SevenNet-l3i5 (machine-learned potential) run on sinoite (N₂OSi₂), F substituting for O, 1 out of 6 finished: substitution energy = 1.92 eV
PBE run on ZrTiN (Pmn21), neutral Ti-on-Zr antisite, 24-atom cell, from the pure elements finished: E_form = -0.02 eV
WC run on AlAs₄Ga₃ (11-20) surface (#156), 10.0-Å-thick slab finished: CBM depth below vacuum = 3.85 eV
MACE-MPA-0 (machine-learned potential) run on CaO₁₂Pb₂Sr₃Ti₂ (#81) finished: formation enthalpy = -2.54 eV atom⁻¹
HSE06 run on HfO₄Ti, (001) slab, thickness: approx. 7 Å, indexing: ordered cell, substitution: Se for outermost O finished: E_vac − E_VBM = 6.49 eV
PBE run on Ge₂Sb₂Te₅ (010) surface (#8), 9.0-Å-thick slab finished: calculated bandgap = 0.00 eV; vs experiment: bulk Ge2Sb2Te5 (amorphous): optical gap 0.7 eV (Tauc gap, r = 2, approximate, Tauc plot)
LDA run on MgCdZnTe3 (P3m1), neutral Zn-on-Cd antisite, 24-atom cell, from the pure elements (remark: doubtful: it includes the strain energy of another functional's geometry) finished: E_form = 0.11 eV
HSE06@PBE run on RbLuSe2 (R-3m), (11-20) surface, 8.3 Å film finished: E_vac − E_VBM = 5.05 eV
MACE-MPA-0 (machine-learned potential) run on Ge₂PdPt (#31) finished: G_Hill = 42.98 GPa, Young's modulus (Voigt–Reuss–Hill average) = 116.0 GPa, VRH Poisson's ratio = 0.350, vL (polycrystal) = 4.084 km s⁻¹, polycrystalline transverse sound velocity = 1.963 km s⁻¹, Debye temperature from elastic constants = 257.4 K
PBE run on Al₁₀CrW (#149), Ge substituting for Al (site 2 of 5), 1 out of 30 finished: substitution energy = 0.78 eV
r2SCAN+rVV10 run on HfSnSe4 (P2/m), sheet, 3 layers finished: workfunction = 6.17 eV
rev-vdW-DF2 run on MoSeTe (#186), neutral Mo-on-Te antisite defect, 24 atoms per supercell finished: net μ_spin per cell = 1.998 μB, maximum site-projected spin moment = 1.137 μB